r2SCAN ΔSCF on r2SCAN+rVV10 geometries predicts that a surface Ir atom (bonded to 9 Ir, and to C of the adsorbate; 0.1 Å above the adsorbate-free surface's top heavy atom; one of 3 alike) beside intact adsorbed HfCp(NMe2)3 on Ir(111) (clean surface) (θ = 0.98 nm⁻²) (remark: its lab check passed, but had no case like this; partly dissociated, with a bond stretched by over 18%) has a BE(Ir 4f7/2) relative to the Fermi edge with single-line experimental calibration of 60.47 eV, an Ir 4f7/2 binding energy shift relative to the substrate peak of -0.34 eV, an initial-state contribution to the Ir 4f7/2 core-level shift relative to the substrate peak of -0.44 eV and a ΔBE_final(Ir 4f7/2) vs. substrate peak of 0.10 eV.